Calculated properties

Fm-3m NaF(100) on Cmcm CaPtO3(011)
functional: r2SCAN+rVV10
work of separation: 1.00 J/m²
shortest distance across: 2.14 Å
interface dipole: -2.31 eV